[DFT (r2SCAN)] Hf₉TiIn₂ (P4/mmm): nearest neighbours (Hf–Hf) = 3.08 Å, nearest neighbours (Hf–Ti) = 3.08 Å, nearest neighbours (Hf–In) = 3.12 Å
[DFT (r2SCAN)] FeRh₅Al₄ (P4/mmm): magnetisation = 0.38 T, spin polarisation at Fermi level = -28 %